Simulation summary

DFT (LDA) gives Ca₃CSe [Pm3̄m, no. 221] a minimum optical phonon frequency ω_min at the Γ point (imaginary modes negative) of -33.12 cm⁻¹.
LDA+SOC predicts that WMoGeSi₃ [P4mm, no. 99] (remark: doubtful: it includes the strain energy of another functional's geometry) has a formation enthalpy of -0.4 eV/atom.